Simulation summary

| Formula | Symmetry | Theory | Remark | ΔE_mix vs. I4/mmm Bi2O2S and I4/mmm Sc2O2S [meV/atom] |
|---|---|---|---|---|
| ScBiO2S | Cmcm | r²SCAN | doubtful: it includes the strain energy of another functional's geometry | 43.41 |